First-principles data

According to PBEsol on HSE06 geometries, a Ga–vacancy defect pair (GaAl–VN) in AlN (charge +2, spin 1/2, about Cs symmetry, nucleus: Al with 4 N at 1.87 to 1.92 Å, 6.35 Å from the atom with the most spin, mean of 2 alike) (remark: the sign means little, as η is near 1) has a quadrupole coupling constant CQ(²⁷Al) of 3.20 MHz.